Calculated properties

DFT-HSE06 run on Sr2HFCl2 (P-4m2, no. 115) finished: volume = 19.9 Å³ per atom
PET-OMat-S (machine-learned potential) run on MgScCu3Ag (R3m, no. 160) finished: volume = 15.8 Å³ per atom
TM run on LaYV2O8 (I-4m2, no. 119) finished: volume = 14.3 Å³ per atom
SevenNet-l3i5 (machine-learned potential) run on KIrS2 (P-3m1, no. 164) finished: volume = 21.0 Å³ per atom
MACE-MPA-0 (machine-learned potential) run on Hf5Hg (P4/mmm) finished: volume = 22.0 Å³ per atom
DFT-PBEsol run on Na2LiTlI4 (Cmmm), +1% biaxial strain in the (010) plane finished: volume = 33.5 Å³ per atom
r²SCAN+D3(BJ) run on SnS2 (R-3m, no. 166) finished: volume = 23.0 Å³ per atom
PET-OMat-S (machine-learned potential) run on Al5P2As2N (R3m, no. 160) finished: volume = 19.7 Å³ per atom